Simulation summary

## R3m InSe(0001)/F-43m BeSe(111)A stack, lattice match 2
r2SCAN+rVV10 results
ideal work of separation: 0.245 J/m^2
shortest nearest-neighbour distance across the interface: 3.17 Å
interface dipole barrier: -0.0250 eV

## Im-3m Li(110)/P63/mmc Ta2AlC(0001) stack
r2SCAN+rVV10 results
ideal work of separation: 2.30 J/m^2
shortest nearest-neighbour distance across the interface: 2.82 Å
work function difference (Li minus Ta2AlC): -1.92 eV

## Pm-3m VIr3(100)/Fm-3m LaSe(100) stack
r2SCAN+rVV10 results
ideal work of separation: 2.84 J/m^2
shortest nearest-neighbour distance across the interface: 2.69 Å
work function difference (VIr3 minus LaSe): 2.84 eV

## I4/mmm SrO2(001)/P63mc CdS(11-20) stack
r2SCAN+rVV10 results
ideal work of separation: 0.361 J/m^2
shortest nearest-neighbour distance across the interface: 2.88 Å
interface dipole barrier: -0.606 eV

## P63mc InN(10-10)/P63mc ZnO(11-20) stack
r2SCAN+rVV10 results
ideal work of separation: 1.56 J/m^2
shortest nearest-neighbour distance across the interface: 1.96 Å
interface dipole barrier: -0.278 eV

## R-3m HgIn(01-12)/Fm-3m Rb2S(111) stack, lattice match 2
r2SCAN+rVV10 results
remark: this method failed a lab check: work of separation
ideal work of separation: 0.464 J/m^2

## ZrO2-terminated BaZrO3(001)/CuAu(101) interface
r2SCAN+rVV10 results
remark: this method failed a lab check: a work of adhesion's change between two substrates
ideal work of separation: 1.13 J/m^2
interfacial work of adhesion (bounded above by 2γ of the metal): 1.13 J/m^2
equilibrium wetting angle θ_eq: 101 deg

## P63/mmc Mg(0001)/P63/mmc Ta2GaC(0001) stack
r2SCAN+rVV10 results
ideal work of separation: 3.35 J/m^2
shortest nearest-neighbour distance across the interface: 3.03 Å
work function difference (Mg minus Ta2GaC): -1.20 eV

## R-3m NaScO2(10-14)/Pna21 ZnCl2(010) stack
r2SCAN+rVV10 results
ideal work of separation: 0.700 J/m^2
shortest nearest-neighbour distance across the interface: 1.95 Å
interface dipole barrier: -2.33 eV

## Fm-3m NiSi2(110)/Im-3m W(110) stack
r2SCAN+rVV10 results
ideal work of separation: 4.52 J/m^2
shortest nearest-neighbour distance across the interface: 2.54 Å
work function difference (NiSi2 minus W): -0.200 eV

## Fd-3m Si(100)/Aem2 Bi2TeO5(100) stack
r2SCAN+rVV10 results
ideal work of separation: 1.72 J/m^2
shortest nearest-neighbour distance across the interface: 1.56 Å
interface dipole barrier: 0.0562 eV

## P21/c TaON(111)/R-3m NaHoS2(10-14) stack
r2SCAN+rVV10 results
ideal work of separation: 0.835 J/m^2
shortest nearest-neighbour distance across the interface: 2.22 Å
interface dipole barrier: 0.383 eV

## P63mc CdSe(0001)A/P-3m1 BaMg2P2(0001) stack
r2SCAN+rVV10 results
ideal work of separation: 1.12 J/m^2
shortest nearest-neighbour distance across the interface: 2.65 Å
interface dipole barrier: 0.901 eV

## Fd-3m YRh2(111)/P-3m1 CaMg2N2(0001) stack
r2SCAN+rVV10 results
remark: this method failed a lab check: work of separation
ideal work of separation: 2.04 J/m^2

## I4/mmm Pt2Si(112) on Fd-3m MgCu2(110)
r2SCAN+rVV10 results
ideal work of separation: 3.31 J/m^2
shortest nearest-neighbour distance across the interface: 2.26 Å
work function difference (Pt2Si minus MgCu2): 1.24 eV

## P4/nmm LaCuOS(101)/F-43m BN(110) stack
r2SCAN+rVV10 results
ideal work of separation: 0.856 J/m^2
shortest nearest-neighbour distance across the interface: 1.46 Å
interface dipole barrier: -1.61 eV

## R-3m Bi2Te3(0001) on Fm-3m ThO2(111)
r2SCAN+rVV10 results
ideal work of separation: 0.320 J/m^2
shortest nearest-neighbour distance across the interface: 3.15 Å
interface dipole barrier: 0.112 eV

## Pnma LaYO3(001) on P63/mmc LaSeF(10-10)
r2SCAN+rVV10 results
ideal work of separation: 1.09 J/m^2
shortest nearest-neighbour distance across the interface: 2.25 Å
interface dipole barrier: -0.422 eV

## Pnma Sb2Se3(101)/R-3m RbPrSe2(10-11) stack
r2SCAN+rVV10 results
ideal work of separation: 0.454 J/m^2
shortest nearest-neighbour distance across the interface: 2.57 Å
interface dipole barrier: 1.68 eV

## P63/mmc Mg(10-10)/I4/m Ga2Te5(121) stack, lattice match 3
r2SCAN+rVV10 results
remark: this method failed a lab check: work of separation
ideal work of separation: 1.12 J/m^2

## baddeleyite-structured HfO2(111)/Pd(001) interface
r2SCAN+rVV10 results
remark: this method failed a lab check: a work of adhesion's change between two substrates
ideal work of separation: 1.33 J/m^2
interfacial work of adhesion (bounded above by 2γ of the metal): 1.33 J/m^2
equilibrium wetting angle θ_eq: 112 deg

## Fm-3m Al(111)/Pm-3m LiTl(110) stack, lattice match 3
r2SCAN+rVV10 results
ideal work of separation: 1.31 J/m^2
shortest nearest-neighbour distance across the interface: 2.78 Å
work function difference (Al minus LiTl): 0.457 eV

## Pmc21 AlInN2(010) [wurtzite (10-10)]/F-43m BN(100) stack
r2SCAN+rVV10 results
ideal work of separation: 2.50 J/m^2
shortest nearest-neighbour distance across the interface: 1.47 Å
interface dipole barrier: -1.42 eV

## Fm-3m Pt(110)/Cmcm HfTe5(010) stack
r2SCAN+rVV10 results
ideal work of separation: 1.78 J/m^2
shortest nearest-neighbour distance across the interface: 2.56 Å
work function difference (Pt minus HfTe5): 0.892 eV